First-principles data

transition-state theory on HSE06-D3(BJ)//r²SCAN+rVV10 predicts that the etch step CH3F(g) → CH3 (on 1 O) + F (on 1 Al) (CH3F breaking its C-F bond) on adsorbate-free (1-102) surface of alpha-phase Al2O3 (1.22 nm² cell) (remark: not checked against measurements) has a decadic logarithm of the barrier-crossing frequency per vacant site in s⁻¹ from the gas at 1 Torr and 250 °C of -8.9, a decadic logarithm of the barrier-crossing frequency per vacant site in s⁻¹ from the gas at 1 Torr and 600 °C of -4.5, a log₁₀[k(25 °C)/s⁻¹] for reaction from the adsorbed complex of -18.6, a log₁₀[k(250 °C)/s⁻¹] for reaction from the adsorbed complex of -5.3 and a log₁₀[k(600 °C)/s⁻¹] for reaction from the adsorbed complex of 1.8.
hybrid DFT (HSE06) predicts that oxygen vacancy (V_O) close to the interface between amorphous La2O3 and amorphous SiO2 (1.2 Å into the amorphous SiO2 from interface 1, total charge 0, reaction: Si-Si + HF → Si-F + H-Si) (remark: one path at one site in one model; may include a change elsewhere in the stack; the products have a lower arrangement; not checked against measurements) has a relative energy of the final state (zero: separated neutral site and HF gas molecule) of -1.52 eV.
DFT (PBEsol) predicts that the band of the antisymmetric deformation of CH3 bonded to Pt (mixed with the antisymmetric deformation of CH3 bonded to C; antisymmetric deformation of CH3 bonded to Ir; 5 modes per cell) at the reacting site after the step Pt(MeCp)Me3 → Pt(MeCp)Me2* + Me* on Ir(111) with no preadsorbed species (1.0 nm² cell) (remark: such values missed their lab check in r2SCAN+rVV10; other bonds also changed, which the equation doesn't show; the product may have lower forms) has a harmonic band position averaged over modes with intensities as weights of 1381 cm^-1.
DD-PBE0 on HSE06 geometries predicts that the Mg–Ga complex (Mg(Si)–Ga(Si)) in alpha-quartz O2Si (P3221) (charge 0, spin 1/2, about C1 symmetry, nucleus: Si with 4 O at 1.58 to 1.72 Å, 2.42 Å from the atom with the most spin) (remark: the isotropic part lacks core polarization) has a ²⁹Si Fermi contact term of 12.6 MHz and a ²⁹Si anisotropic HFCC A_aniso (A∥ = A_iso + 2A_aniso) of -0.63 MHz.
DFT-LDA predicts that a parallel bilayer of WSi2N4 in AbBcBbA AbBcBbA stacking (under a vertical pressure of 8 GPa, sites lettered from the bottom, anions in capitals) (remark: not checked against measurements) has an energy (enthalpy) relative to AbBcBbA BcCaCcB stacking of 212.89 meV per unit cell and an interlayer spacing d (between the facing atomic planes) of 2.974 Å.
LAK on r²SCAN geometries predicts that an O atom (bonded to 4 Zn at 1.93 to 1.98 Å) in amorphous In-Zn mixed oxide with a molar In-to-Zn ratio of 1:2 (defect-free, quenched sample 3) (remark: such values missed their lab check; a learned potential made the glass) has a ¹⁷O quadrupolar coupling constant C_Q of -2.34 MHz.
DFT (r2SCAN) predicts that the O–O complex (O(As)–O(As)) in zincblende AsGa (charge +2, C2v symmetry, atom: the other of the defect's two O, with 3 Ga as neighbours) has a largest eigenvalue of the on-site force-constant matrix (all other atoms held fixed) of 9.86 eV/Å², an on-site IFC (intermediate axis, other atoms fixed) of 8.54 eV/Å² and a lowest eigenvalue of the single-atom Hessian (all other atoms frozen) of 4.16 eV/Å².
binary-encounter-Bethe (BEB) theory on G0W0 levels//ωB97X-D3(BJ) gives gaseous TaCl5(NMe3) (name: pentachloro(trimethylamine)tantalum) (remark: not checked against measurements) a 100 eV total electron ionisation (EI) cross-section of 31.9 Å², a 200 eV total electron ionisation (EI) cross-section of 24.8 Å², a 500 eV total electron ionisation (EI) cross-section of 14.3 Å² and a 1000 eV total electron ionisation (EI) cross-section of 8.61 Å².
r²SCAN on HSE06 geometries predicts that the S–N complex (S(C)–N(C)) in diamond (C) (charge +2, spin 1/2, about C3v symmetry, nucleus: C with 4 C at 1.53 to 1.55 Å, 3.17 Å from the atom with the most spin, mean of 6 alike) (remark: in a test radical the isotropic part was over 25% off the all-electron value) has a ¹³C Fermi contact term a of 7.77 MHz and an axial component b of the carbon-13 hyperfine tensor (A∥ = a + 2b) of 0.87 MHz.
r²SCAN+rVV10 gives a freestanding polar orthorhombic (Pmn2_1) HfO2 (011) slab with 5 cation layers (indexed on a 3.4 × 5.1 × 3.8 Å cell, with 2 × (O replaced by 2 F) on each face per 43 Å² cell, faces named by its polarization as cut) (remark: not checked against measurements; the film left that phase as it relaxed, and what it became depends on the search) an average bond length d_avg of O coordinated to 3 metal atoms at the surface with positive polarization charge of 2.11 Å, an average Bader charge of 3-fold coordinated O on the positive polar surface of -1.29 e, an average bond length d_avg of O coordinated to 4 metal atoms at the surface with positive polarization charge of 2.19 Å and an average Bader charge of 4-fold coordinated O on the positive polar surface of -1.34 e.
hybrid DFT (HSE06) gives the H–F complex (H(i)–F(S)) in 2H-MoS2 (2H polytype, at the measured lattice, charge -1, Cs symmetry, local vibrational mode: the 2nd highest of 4) a harmonic wavenumber of 1099 cm^-1.
non-spin-polarized r²SCAN+rVV10//rev-vdW-DF2 in VASP gives the reaction AlBrI* → AlBr* + I* on D023-ZrAl3(110) (remark: the same calculation in rev-vdW-DF2 missed its lab check; these minima needn't be the lowest) an Ea (forward, from the last local minimum before the TS) of 0.153 eV and a reverse barrier from the local minimum just after the transition state of 0.145 eV.